First-principles data

the bimolecular gas-phase abstraction step SiCl3 + MoCl4 → SiCl4 + MoCl3 was studied in ωB97X-D3(BJ), where its Mo–Cl bond distance (reacting bond, first reactant) equals 2.22 angstrom, its Mo-Cl Mayer BO (reacting bond, reactant 1) equals 1.12 and its Mo Hirshfeld charge (first reactant) equals 0.61 e.
a ligand-transfer intermediate in the gas-phase reaction MoH(O)2Cl + BH3 → MoH2(O)2 + BH2Cl (singlet, whose only reacting bonds are the old Mo-Cl and the new Mo-H, off the path) was studied in ωB97X-D3(BJ), where its d(Mo–Cl) for the bond broken by the reaction equals 2.28 angstrom, its Mayer bond order of the Mo–Cl bond broken in the reaction equals 1.01, its d(B–H) for the bond broken by the reaction equals 3.13 angstrom, its Mayer bond order of the B–H bond broken in the reaction equals 0.00, its separation of the molybdenum and hydrogen atoms between which the reaction forms a bond equals 1.66 angstrom and its Mayer bond order of the Mo–H bond formed in the reaction equals 0.90.
the exchange reaction MoH3Cl2(g) + AlH3(g) → MoH4Cl(g) + AlH2Cl(g) was studied in ωB97X-D3(BJ), where its Mo–Cl bond distance (reacting bond, first reactant) equals 2.22 angstrom, its Mo-Cl Mayer BO (reacting bond, reactant 1) equals 1.10, its Mo Hirshfeld charge (first reactant) equals 0.53 e, its length of the reacting Al–H bond in the second reactant equals 1.59 angstrom, its Mayer's bond order for the reacting aluminum-hydrogen bond in the second-listed reactant equals 0.95 and its q(Al) (Hirshfeld, second reactant) equals 0.49 e.